Ti$_{8}$Ir$_{2}$Ga in C2/m was studied in LDA, where its D(E) averaged from about 0.4 eV below to about 0.4 eV above E$_{F}$ equals 1.157 states/eV per atom.
Within PBEsol, a Ba atom occupying a Sr lattice site (Ba$_\text{Sr}$) (next to 12 Al, 3 Ca and 1 Sr) in Sr$_{3}$CaAl$_{8}$ in R3m (sublattice concentration 1/12) is found to have a D(E) averaged from about 0.4 eV below to about 0.4 eV above E$_{F}$ of 0.547 states/eV per atom.
A neutral vacancy on the As sublattice (V$_\text{As}$) in Rh$_{2}$AsBi in P2$_{1}$/c (32-site supercell) was studied in r2SCAN, where its D(E) averaged from about 0.4 eV below to about 0.4 eV above E$_{F}$ equals 0.525 states/eV per atom.
Within PBEsol, a P atom occupying a S lattice site (P$_\text{S}$) in TiSn$_{3}$S$_{4}$Te$_{4}$ in C2/m (sublattice concentration 1/12) is found to have a D(E) averaged from about 0.4 eV below to about 0.4 eV above E$_{F}$ of 0.376 states/eV per atom.
Ca$_{2}$Zn$_{2}$Bi$_{3}$ in P$\bar{1}$ was studied in HSEsol (remark: doubtful: the average over energy may be far from the value at the Fermi level itself, and can even change the other way), where its D(E) averaged from about 0.4 eV below to about 0.4 eV above E$_{F}$ equals 0.072 states/eV per atom.
A neutral vacancy on the Sb sublattice (V$_\text{Sb}$) in Y$_{5}$Ir$_{2}$Sb in Fmmm (32-site supercell) was studied in PBEsol, where its D(E) averaged from about 0.4 eV below to about 0.4 eV above E$_{F}$ equals 0.876 states/eV per atom.
A neutral vacancy on the Rh sublattice (V$_\text{Rh}$) (site 2 of 3) in La$_{2}$MnRh$_{4}$Ge$_{3}$ in P$\bar{4}$m2 (30-site supercell) was studied in r2SCAN (remark: not the ground state), where its D(E) averaged from about 0.4 eV below to about 0.4 eV above E$_{F}$ equals 0.575 states/eV per atom, its DOS spin polarization near E$_{F}$ equals -4.60 %, its M$_{tot}$ per cell equals 12.25 μB and its max. atomic spin moment m$_{s}$ equals 4.032 μB.
Ag$_{3}$Cu$_{3}$Sn$_{2}$ in P4mm was studied in vdW-DF2, where its D(E) averaged from about 0.4 eV below to about 0.4 eV above E$_{F}$ equals 0.292 states/eV per atom.
Neutral antisite Si on the Co sublattice (Si$_\text{Co}$) in LaIrCoSi$_{2}$ in I$\bar{4}$m2 (25-site supercell) was studied in HSEsol, where its D(E) averaged from about 0.4 eV below to about 0.4 eV above E$_{F}$ equals 0.306 states/eV per atom.
A neutral native La interstitial (La$_\text{i}$) in LaHf$_{2}$Ir$_{2}$ in I4/mmm (25-site supercell) was studied in r2SCAN, where its D(E) averaged from about 0.4 eV below to about 0.4 eV above E$_{F}$ equals 0.659 states/eV per atom.
Within HSE06, Sr2Ni2SnSi3 in Cm is found to have a D(E) averaged from about 0.4 eV below to about 0.4 eV above E$_{F}$ of 0.329 states/eV per atom.
Within optB88-vdW, a neutral vacancy on the In sublattice (V$_\text{In}$) in Ti$_{3}$Ir$_{4}$In in P4/mmm (32-site supercell) is found to have a D(E) averaged from about 0.4 eV below to about 0.4 eV above E$_{F}$ of 0.630 states/eV per atom.
Within HSE06, a Li atom occupying an Au lattice site (Li$_\text{Au}$) (next to 5 Au, 4 Ca and 1 Sc) in CaScAu$_{4}$ in P4/mmm (sublattice concentration 1/16) is found to have a D(E) averaged from about 0.4 eV below to about 0.4 eV above E$_{F}$ of 0.403 states/eV per atom.
Within PBEsol, Si$_{6}$C$_{5}$Ge in Pm is found to have a D(E) averaged from about 0.4 eV below to about 0.4 eV above E$_{F}$ of 0.088 states/eV per atom.
Within vdW-DF2, W3GeSi5 in Fmm2 is found to have a D(E) averaged from about 0.4 eV below to about 0.4 eV above E$_{F}$ of 0.157 states/eV per atom.
Within HSE06, O substituting for N (next to 3 Mo and 3 V) in V3Mo5N8 in P-3m1 (1 in 16) is found to have a D(E) averaged from about 0.4 eV below to about 0.4 eV above E$_{F}$ of 0.315 states/eV per atom.
A neutral I-on-Br antisite (5-fold site) in Rb2MoBr5I in I4mm (36-atom cell) was studied in PBEsol, where its D(E) averaged from about 0.4 eV below to about 0.4 eV above E$_{F}$ equals 0.393 states/eV per atom, its DOS spin polarization near E$_{F}$ equals 98.01 %, its M$_{tot}$ per cell equals 8 μB and its max. atomic spin moment m$_{s}$ equals 1.575 μB.
Neutral antisite Pd on the Au sublattice (Pd$_\text{Au}$) in Sc$_{4}$RhPd$_{2}$Au in R$\bar{3}$m (32-site supercell) was studied in HSE06, where its D(E) averaged from about 0.4 eV below to about 0.4 eV above E$_{F}$ equals 0.484 states/eV per atom.
Within r2SCAN, a Sb atom occupying a Sn lattice site (Sb$_\text{Sn}$) (site 3 of 4) in Sn$_{4}$Ge$_{11}$Si in P3m1 (sublattice concentration 1/12) is found to have a D(E) averaged from about 0.4 eV below to about 0.4 eV above E$_{F}$ of 0.179 states/eV per atom.
Within PBEsol, a neutral vacancy on the Al sublattice (V$_\text{Al}$) in gamma TiAl (32-site supercell) is found to have a D(E) averaged from about 0.4 eV below to about 0.4 eV above E$_{F}$ of 0.925 states/eV per atom.
Pd$_{7}$Cu$_{3}$ in C2/m was studied in HSE06, where its D(E) averaged from about 0.4 eV below to about 0.4 eV above E$_{F}$ equals 0.604 states/eV per atom.
Within r²SCAN+SOC, a neutral vacancy on the Au sublattice (V$_\text{Au}$) in PtPd$_{3}$Au$_{2}$ in P4/mmm (24-site supercell) is found to have a D(E) averaged from about 0.4 eV below to about 0.4 eV above E$_{F}$ of 1.082 states/eV per atom.
A P atom occupying an O lattice site (P$_\text{O}$) (4-fold site) in orthorhombic LaTiO$_{3}$ (sublattice concentration 1/24) was studied in HSE06, where its D(E) averaged from about 0.4 eV below to about 0.4 eV above E$_{F}$ equals 0.310 states/eV per atom.
A Sn atom occupying a Cr lattice site (Sn$_\text{Cr}$) (site 2 of 4) in Cr$_{2}$WMoN$_{4}$ in P3m1 (Sn doping level: 25%) was studied in LDA, where its D(E) averaged from about 0.4 eV below to about 0.4 eV above E$_{F}$ equals 0.599 states/eV per atom, its M$_{tot}$ per cell equals 0.000 μB, its max. atomic spin moment m$_{s}$ equals 0.000 μB and its DOS spin polarization near E$_{F}$ equals 10.14 %.